formula  symmetry  method  density of states within about 0.4 eV of the Fermi level [states/eV per atom]
Ag5In3O4  Pm  TPSS  0.163